Computed values

compound, space group, case, functional, remark, result
amorphous oxide with a metal composition of In:Ga:Zn = 4:1:1, -, "O atom (neighbours In at 2.04 Å (which has 5 O), In at 2.10 Å (5 O), In at 2.11 Å (5 O), In at 2.44 Å (7 O)), quench 7, defect-free, rearranged to lower energy, 1 eV broadening, energies calibrated to expt. ZnO peak", r2SCAN with a full core hole, not checked against measurements; a learned potential made the glass, "X-ray absorption cross-section σ at O K-edge peak 1 of 3 1.11 Mb; O K-edge absorption cross section at the 2nd of 3 peaks 0.81 Mb; σ_peak (O K-edge XAS, peak 3 of 3) 0.34 Mb"
reaction SiH3N(CH3)2* → SiH2N(CH3)2* + H* on Si-terminated PtSi(011) (axes b < a < c) precovered with 17.7 Pt per nm², -, 1.58 nm² surface supercell, RPBE//rev-vdW-DF2, an adsorbed state may be short-lived; it may split as it lands; the saddle has no imaginary mode on a rigid slab, E_a from the adsorbed reactant 0.00 eV
amorphous oxide with a metal composition of In:Ga:Zn = 1:1:4, -, "Zn atom (neighbours O at 1.96, 1.97 and 2.04 Å; H at 1.59 Å; nearest metal Zn at 3.02 Å; 1.59 Å from the defect) at interstitial H (charge -1; as H on metal; nearest metals Zn at 1.6 Å, Ga at 2.2 Å, Ga at 2.6 Å, Ga at 3.0 Å and Zn at 3.1 Å)", HSE06 ΔSCF on r2SCAN geometries, "not checked against measurements; a learned potential made the glass; usually not the lowest form at this charge; includes a lasting rearrangement of the glass; without the cell's charged background, about 0.2 eV higher per unit of positive charge", Zn 2p binding energy relative to the average for zinc in the defect-free film -0.20 eV
α-alumina, #167, "lanthanum on the aluminum site paired with gallium on the aluminum site, charge -1, spin 1/2, about C1 symmetry, nucleus: Ga with 5 O at 1.98 to 2.26 Å, part of the defect and with the most spin", r2SCAN on HSE06 geometries, this charge is never the stable one, ⁶⁹Ga quadrupole coupling constant -17.6 MHz; site spin magnetisation (Voronoi-cell integration) 0.444 electrons
gaseous CHBrI2, -, name: bromodiiodomethane, binary-encounter-Bethe (BEB) theory on G0W0 levels//ωB97X-D3(BJ), not checked against measurements, "rate coefficient for ionization by electron impact (Maxwell–Boltzmann distribution, k_BT_e = 2 eV) 8.6e-16 m³/s; rate coefficient for ionization by electron impact (Maxwell–Boltzmann distribution, k_BT_e = 3 eV) 6.2e-15 m³/s; rate coefficient for ionization by electron impact (Maxwell–Boltzmann distribution, k_BT_e = 5 eV) 3.5e-14 m³/s; rate coefficient for ionization by electron impact (Maxwell–Boltzmann distribution, k_BT_e = 10 eV) 1.5e-13 m³/s"
HfO2 (hafnium oxide), #29, "oxygen-site vacancy paired with yttrium on the hafnium site, charge 0, spin 1/2, on the O site with 3 Hf at a mean 2.10 Å, about C1 symmetry, nucleus: O with 4 Hf at 2.09 to 2.33 Å, 2.2 Å from the atom with the most spin", PBEsol on HSE06 geometries, "the electron may be partly the host's own; the sign means little, as η is near 1", eQV_zz/h at the ¹⁷O nucleus 0.93 MHz
Ru2Al3, #139, "vacancy-mediated scandium diffusion, Ru-site species + V_Ru pair, chemical-potential range cut off by elemental precipitation or spontaneous vacancies, stability against other compounds not imposed", PBEsol on r2SCAN geometries, the same calculation in r2SCAN missed its lab check; a structure wasn't relaxed in its final electronic state; an upper bound; diffusion in real samples may be far faster, "activation energy of diffusion with equilibrium vacancies, Ru-rich 5.14 eV; activation energy of diffusion with equilibrium vacancies, Al-rich 3.47 eV"
dissociation of adsorbed RuH(PF3) into adsorbed Ru(PF3) and H on the Al/Ru-terminated RuAl(110) surface, -, -, harmonic transition-state theory on r2SCAN+rVV10//rev-vdW-DF2, "the same calculation in rev-vdW-DF2 missed its lab check on barriers; a ligand is bound by another atom than usual; the barrier may be far too high, as the path may not begin at the reactant's lowest pose; the slab's lower magnetic state isn't used", log10 k_f(200 °C) in s⁻¹ 6.9; log10 k_f(300 °C) in s⁻¹ 8.1; log10 k_f(400 °C) in s⁻¹ 9.0
"PH3 adsorbed on GaN(0001), with three F for every four top Ga atoms", -, "coverage 0.95 per nm², intact", r2SCAN+rVV10, the slab has an unscreened polarization field; a bond of the surface opens, shortest P-Ga bond length between adsorbate and surface 2.38 Å; maximum change in P–H bond length upon adsorption -0.022 Å
the aqueous cleavage of the Si-Si bond of SiF3-SiF3 (a cluster model of silicon) by OH⁻, -, "3 further explicit waters, etchant at 1 mol/L, associative path", r2SCAN-D4/SMD//B3LYP-D4, this method missed its lab check, "relative Gibbs energy of the post-reaction complex (25 °C, separated reactants as zero) -210.7 kJ mol⁻¹"
interstitial C at the coincidence interface of Si-terminated NiSi2(111) with N-terminated TiN(111), -, "one solute atom per 0.88 nm², matched at 7:12 surface cells, rotated by 10.9°, TiN strained by -2.8% and -2.8%", RPBE, "not checked against measurements; an idealized interface, with no sites tried inside the TiN", "segregation energy at the most stable site, relative to an interstitial site in bulk NiSi2 (negative = favourable) -2.14 eV"
diamond (carbon), -, "vacancy paired with a substitutional nitrogen impurity, N↑ − N↓ equivalent to 2 μB at q = -1 and 1 μB at q = -2", r2SCAN meta-GGA, "such barriers missed their lab check, and real ones can be far lower", classical barrier for electron capture at charge state -1 (configuration-coordinate diagram) 0.01 eV
quartz (silica), #154, "tin on the silicon site paired with gallium on the silicon site, charge 0, spin 1/2, about C1 symmetry, nucleus: Sn with 4 O at 1.89 to 2.00 Å, part of the defect, 2.0 Å from the atom with the most spin", HSE06 hybrid DFT, the isotropic part lacks core polarization, principal ¹¹⁹Sn hyperfine coupling constant of smallest magnitude 326 MHz; principal ¹¹⁹Sn hyperfine coupling constant of intermediate magnitude 328 MHz; A(¹¹⁹Sn) principal value (largest in magnitude) 362 MHz
interstitial H in amorphous In-Hf oxide (In:Hf = 5:1), -, "mean over 8 sites with 3 In around the hydroxyl's O, Fermi level at the conduction band minimum, against ½H2", HSE06 hybrid DFT, a learned potential made the glass; not checked against measurements, defect formation energy E^f[X^q] for q = +1 -0.67 eV
gas-phase channel e⁻ + SbCl3·C4H8O → SbCl2·C4H8O + Cl⁺ + 2 e⁻, -, thf: tetrahydrofuran, ωB97M-V//ωB97X-D3(BJ), not checked against measurements, thermochemical threshold at 0 K 16.41 eV
gaseous Dy2C20Cl2H20 in the saturated vapor over solid Dy(C5H5)2Cl, -, "chain structure, space group P212121, 4 formula units per primitive cell", r2SCAN+rVV10//rev-vdW-DF2, the same calculation in rev-vdW-DF2 missed its lab check on differences between like compounds; melting and decomposition are ignored; a very soft mode may overstate the entropy and pressure, vapour-phase mole fraction at the temperature where the vapour pressure reaches 1 Torr 1
Ru (ruthenium), #225, "[100] tensile test at a constant confining pressure of 8 GPa, other stresses relaxed, stress and strain measured from the hydrostatically compressed state", r2SCAN meta-GGA, -, "lowest normal-mode frequency of a small supercell at tensile strain ε = 7.5% (centre-of-mass translations omitted, negative for an unstable mode) 0.44 THz"
amorphous form of Ga2O3, -, "Ga atom (bonded to 3 O and 1 H; to 4 O without the defect; 1.71 Å from the defect) at an O vacancy holding one H (charge +1; as H on metal; the missing O was bonded to 3 Ga; nearest metals Ga at 1.9 Å, Ga at 1.9 Å, Ga at 2.2 Å, Ga at 3.2 Å and Ga at 3.4 Å)", LAK on r2SCAN geometries, such values missed their lab check; a learned potential made the glass, C_Q(⁷¹Ga) 19.0 MHz
In–P bond cleavage in In(OH)2(H2O)-PH2 (a cluster model of InP) by OH⁻ in aqueous solution, -, "4 more waters included explicitly, 1 mol dm⁻³ etchant, proceeds by hydrolysis", r2SCAN-D4/SMD//B3LYP-D4, "this method missed its lab check; the metal has fewer neighbors than in many solids, so may react far more easily than its film; the metal may hold too few waters; ωB97M-V's barriers on metals are below measured ones", "effective activation Gibbs energy at 25 °C (maximum rise above the lowest preceding minimum, reactants included) 97.8 kJ mol⁻¹; log10 of the per-bond transition state theory rate in s⁻¹ at 25 °C in 1 M etchant -4.3"
IrO2, P42/mnm, "Y migration by the vacancy mechanism, on Ir's site, paired with a vacancy of Ir", PBEsol on r2SCAN geometries, not checked against measurements; a structure wasn't relaxed in its final electronic state; activation energies built on it missed their lab check, "E_m along [001] 4.61 eV; upper bound on the barrier to 3D long-range migration, E_m 4.83 eV; highest transition-state energy among the impurity hops, referenced to the ground-state impurity–vacancy complex 2.84 eV"
cubic boron phosphide, -, "fluorine on the phosphorus site, charge state -1, 1 unpaired electron, off-center F", HSE06 hybrid DFT, "from a small supercell, whose images affect the defect strongly", closest F···B contact distance among B atoms adjacent to F or to its site before relaxation 1.40 Å; k_stretch(F–B) for the B closest to F among those adjacent to it or to its initial site 21.6 eV/Å²; distance r(F–B) to the 2nd nearest of the B atoms adjacent to F or to its site before relaxation 2.47 Å; F–B stretching force constant for the 2nd nearest B atom among the neighbors of F and of its initial site 1.4 eV/Å²; fluorine–boron separation for the 3rd to 4th closest B atoms in the combined coordination environment of F and its starting site 2.50 Å; stretching constant k(F–B) for the 3rd–4th nearest B among atoms neighboring F or its starting site 1.1 eV/Å²
reaction 3 Rh(Me-amd)(CO)2(g) + 2 Si2H6(g) → Rh3Si4(s) + 3 CH3NCCH2(g) + 3 HCN(g) + 6 CO(g) + 21/2 H2(g), -, "Me-amd: N,N'-dimethylacetamidinate", RPBE//rev-vdW-DF2, "this method missed its lab check, putting depositions too far uphill", reaction energy (electronic) 7.52 eV; reaction Gibbs energy at 200 °C with all gaseous species at partial pressures of 1 bar -5.31 eV; reaction Gibbs energy at 300 °C with all gaseous species at partial pressures of 1 bar -7.57 eV; reaction Gibbs energy at 400 °C with all gaseous species at partial pressures of 1 bar -9.85 eV
clean (0001) surface of hexagonal La2O3, -, "surface O atom (bonded to 2 La, and to C of the adsorbate; 1.6 Å above the adsorbate-free surface's top heavy atom) beside reacted hexafluorobutadiene (split into 3 × F (on La) and C4F3 (on La and O)), coverage 0.83 × 10¹⁴ cm⁻²", PBEsol ΔSCF on r2SCAN+rVV10 geometries, "its lab check passed, but had no case like this; other products may be lower; a little less sure, as it converged slowly", binding energy E_b of the oxygen 1s level with respect to the vacuum level of the surface without adsorbates (calibrated to one measured line) 537.74 eV
amorphous oxide of In and Zn in the atomic ratio 1:5, -, "O atom (bonded to 2 In and 2 Zn; 3.45 Å from the defect) at an O vacancy (charge +2; the missing O was bonded to 1 In and 3 Zn; nearest metals Zn at 2.0 Å, Zn at 2.2 Å, Zn at 2.5 Å, In at 2.6 Å and In at 3.3 Å)", r2SCAN meta-GGA, "such values missed their lab check; a learned potential made the glass; the sign means little, as η is near 1", ¹⁷O quadrupolar coupling constant C_Q 1.06 MHz; quadrupole asymmetry parameter η 0.91
aqueous cleavage of the Si-O bond of Si(OH)2-O in the ring Si(OH)2O(SiH2O)4 (a cluster model of SiO2) by OH⁻ with N(CH3)4⁺, -, "microsolvated by 3 additional H2O, c(preassociated etchant) = 1 mol/L, associative path", LC-ωPBE-D3(BJ)/SMD//B3LYP-D4, this method missed its lab check, "effective activation Gibbs energy at 25 °C (maximum rise above the lowest preceding minimum, reactants included) 70.6 kJ mol⁻¹; log10 k (Eyring, per bond, k in s⁻¹, 25 °C, 1 M preassociated etchant) 0.4"
amorphous oxide of Ga and Zn in the atomic ratio 2:1, -, "no defects, quench #7", r2SCAN ΔSCF, such values missed their lab check; a learned potential made the glass, change in mean [BE(O 1s) − BE(Ga 2p)] vs. crystalline β-Ga2O3 -0.06 eV; change in the mean O 1s − Zn 2p binding energy difference relative to crystalline ZnO 0.09 eV
the reaction HCOOH* → HCO* + OH* on Rh(111) precovered with 1.9 (EtCp) per nm², -, 1.57 nm² cell, harmonic transition-state theory on r2SCAN+rVV10//rev-vdW-DF2, the same calculation in rev-vdW-DF2 missed its lab check on clean surfaces' barriers; the slab's lower magnetic state isn't used, "log10 k_f(200 °C) in s⁻¹ 8.7; log10 k_f(300 °C) in s⁻¹ 9.3; log10 k_f(400 °C) in s⁻¹ 9.8; 300 °C reverse rate constant per site at unit coverages, log10(k/s⁻¹) 6.1"
Cl on the Si site at the tetragonal MoSi2(110)/N-terminated wurtzite AlN(000-1) coincidence interface, -, "areal solute density 1/0.71 nm⁻², commensurate 4:9 surface cells, θ = 0.1°, ε(AlN) = -2.8%, -3.1%", DFT (PBEsol), "the same calculation in r2SCAN missed its lab check; an idealized interface, with no sites tried inside the AlN; the conductor would break within itself first; the fracture surfaces are metastable; includes a transfer of charge that parted faces wouldn't have", "ΔW_sep per solute atom (Rice-Wang), solute on the AlN fracture surface, negative for embrittlement -1.53 eV"
diamond cubic silicon, #227, "substitutional sulfur impurity paired with a substitutional sulfur impurity, N↑ − N↓ equivalent to 1 μB at q = +1 and 0 μB at q = 0", HSE06 hybrid DFT, "depends on the cell's size; such barriers missed their lab check, and real ones can be far lower", Marcus activation energy for electron capture by the defect in charge state +1 0.17 eV
CoSi2, Fm-3m, "free-standing 1.13 nm thick (110) film, 6 atomic layers, with 5 N atoms/nm² adsorbed in an ordered layer on the top face", RPBE on rescaled r2SCAN geometries, this method missed its lab check on elements' work functions, work function Φ averaged over both faces 5.06 eV
the intermediate in the aqueous cleavage of the Si-H bond of Si(OSiH3)2(SiH3)-H (a cluster model of silicon's native oxide) by water (helped by NH3), -, "3 further explicit waters, etchant at 1 mol/L, associative path; at this point: adduct", B3LYP-D4/C-PCM, -, length of the Si–H bond to the leaving group 1.499 Å
Si2H6 adsorbate on a fluorinated anatase TiO2(101) slab with 5.2 nm⁻² terminal F and 5.2 nm⁻² bridging F, -, "undissociated, 0.86 molecules/nm²", r2SCAN+rVV10, "at best metastable, as a reacted form is lower in r2SCAN+rVV10; some Bader basins are ill defined", "q_ads (Bader, net) 0.04 e"